Calculated properties

* Cr2Pt4NiPd (I4/mmm): HSE03 atomic volume 14.5 Å3/atom
* monoclinic KRbMgZn$_{2}$Se$_{4}$ (Cm, monoclinic): PBEsol VRH shear modulus G 17.10 GPa, E$_{Hill}$ 43.23 GPa, maximum zone-centre vibrational frequency of the computational cell 274.3 cm^-1, Rb$_{2}$MgZn$_{2}$Se$_{4}$–K$_{2}$MgZn$_{2}$Se$_{4}$ mixing energy (C2/m endmembers as reference) 1.501 meV atom⁻¹, Poisson's ratio (Hill) 0.264, polycrystalline longitudinal sound velocity 3.492 km/s